{"formula": "tetragonal BeGa2Te4", "sg": "I-4", "case": "biaxially strained by +1% in the (001) plane", "xc": "PBEsol+D3(BJ)", "electron band mass [mₑ]": 0.48}
{"formula": "tetragonal Cd2GeO4", "sg": "I4/mmm", "xc": "BEEF-vdW", "electron band mass [mₑ]": 0.13, "expt.": "Cd2GeO4 (amorphous): electron mass = 0.33 m_e"}
{"formula": "monoclinic C10H24P2O4", "sg": "C2/m", "case": "+2% [001] uniaxial strain, lateral dimensions fixed", "xc": "HSE06+D3(BJ)", "electron band mass [mₑ]": 1.88}
{"formula": "tetragonal GaO3Sb", "sg": "P4mm", "xc": "MS2", "electron band mass [mₑ]": 0.36}
{"formula": "AgCdPS4", "sg": "I-4", "case": "on the lattice of NaCdPS4", "xc": "r2SCAN", "electron band mass [mₑ]": 0.25}
{"formula": "tetragonal MgPb2S3", "sg": "I4/mmm", "xc": "LDA", "electron band mass [mₑ]": 0.27}
{"formula": "monoclinic Br2Cl2In2Pb", "sg": "C2/m", "case": "biaxially strained by -1.2% in the (001) plane", "xc": "r²SCAN+rVV10", "electron band mass [mₑ]": 0.63}
{"formula": "orthorhombic BiNbO4", "sg": "Cmc2_1", "xc": "PBEsol", "remark": "doubtful", "electron band mass [mₑ]": 0.77}
{"formula": "monoclinic Li5O5Sb", "sg": "C2/m", "xc": "r2SCAN", "electron band mass [mₑ]": 0.56}
{"formula": "monoclinic Al3GaO8Zn2", "sg": "Cm", "xc": "r2SCAN", "electron band mass [mₑ]": 0.33}
{"formula": "tetragonal CSe2", "sg": "P4_2/mnm", "case": "at p = 1.5 GPa", "xc": "LDA", "electron band mass [mₑ]": 0.60}
{"formula": "rhombohedral Pb4SSe2Te", "sg": "R3m", "xc": "r2SCAN", "remark": "doubtful", "electron band mass [mₑ]": 0.16}
{"formula": "spinel CdGa2O4", "sg": "Fd-3m", "case": "at 4 GPa", "xc": "HLE17", "electron band mass [mₑ]": 0.27}
{"formula": "tetragonal BaHMgP", "sg": "P4/nmm", "xc": "SCAN+rVV10", "electron band mass [mₑ]": 0.63}
{"formula": "CoRh3Sb4S4", "sg": "R3", "case": "on the lattice of CoRh3As4S4", "xc": "PBEsol", "electron band mass [mₑ]": 1.29}
{"formula": "cubic N2Si", "sg": "Pa-3", "case": "ε_[001] = -1.2%, uniaxial", "xc": "r2SCAN", "electron band mass [mₑ]": 0.65}
{"formula": "orthorhombic Lu3NbO7", "sg": "Pnma", "xc": "r²SCAN+D3(BJ)-ATM", "remark": "doubtful", "electron band mass [mₑ]": 2.62}
{"formula": "La2O7Zr2 pyrochlore", "case": "biaxially strained by +1% in the (001) plane", "xc": "HSE06", "electron band mass [mₑ]": 0.84}
{"formula": "monoclinic ordered AlP0.6As0.4", "sg": "C2", "xc": "r2SCAN", "remark": "doubtful", "electron band mass [mₑ]": 0.32}
{"formula": "monoclinic C2H8MnN2O4Te2", "sg": "P2_1/c", "case": "at p = 8 GPa", "xc": "HLE16", "electron band mass [mₑ]": 0.78}
{"formula": "β-O5V2", "sg": "P2_1/m", "case": "ε_[010] = +1%, uniaxial", "xc": "rev-vdW-DF2", "remark": "doubtful", "electron band mass [mₑ]": 1.06}
{"formula": "trigonal CdMg2O4Zn", "sg": "P3m1", "xc": "r2SCAN", "electron band mass [mₑ]": 0.31}
{"formula": "KH2PO3S", "sg": "Cm", "case": "+1% biaxial strain in the (001) plane", "xc": "LAK", "electron band mass [mₑ]": 0.44}
{"formula": "hexagonal O3W", "sg": "P6/mmm", "case": "biaxially strained by +2% in the (11-20) plane", "xc": "HSE06", "electron band mass [mₑ]": 0.28, "expt.": "unstrained O3W (P21/c): electron mass = 0.9 m_e (298 K, approximate value)"}
{"formula": "tetragonal AgC2Cs", "sg": "P4_2/mmc", "xc": "r2SCAN", "electron band mass [mₑ]": 0.45}
{"formula": "monoclinic IrPSb", "sg": "P2_1/c", "case": "biaxially strained by -0.8% in the (001) plane", "xc": "PBEsol", "remark": "doubtful", "electron band mass [mₑ]": 0.47}
{"formula": "triclinic Mg4O8SnTi", "sg": "P-1", "xc": "r2SCAN", "electron band mass [mₑ]": 1.17}
{"formula": "orthorhombic AgC2N3", "sg": "Pnma", "xc": "PBEsol", "remark": "doubtful", "electron band mass [mₑ]": 0.68}
{"formula": "triclinic C22H12N2O2S", "sg": "P-1", "case": "at p = 2 GPa", "xc": "HSE06+D3(BJ)", "remark": "doubtful", "electron band mass [mₑ]": 3.87}
{"formula": "rhombohedral CdPb3S2Se2", "sg": "R3m", "case": "biaxially strained by -0.75% in the (11-20) plane", "xc": "r²SCAN+rVV10", "remark": "doubtful", "electron band mass [mₑ]": 0.18}
{"formula": "triclinic C4H5N3O2", "sg": "P1", "xc": "r2SCAN", "remark": "doubtful", "electron band mass [mₑ]": 2.86}
{"formula": "orthorhombic C2H3As", "sg": "Cmc2_1", "xc": "r²SCAN+rVV10", "remark": "doubtful", "electron band mass [mₑ]": 1.29}